We ran HSE06 hybrid DFT on Rb$_{5}$TlC$_{2}$O$_{6}$F$_{2}$ (Pm) and found that its mean separation ⟨d⟩ between thallium and its 8 closest neighbors is 2.965 Å and its mean separation ⟨d⟩ between rubidium and its 8 closest neighbors is 3.033 Å.

When KTlPdClBr$_{3}$ (Pm) is calculated with HSE06 hybrid DFT, the mean separation ⟨d⟩ between thallium and its 8 closest neighbors is 3.452 Å and the mean separation ⟨d⟩ between potassium and its 8 closest neighbors is 3.416 Å.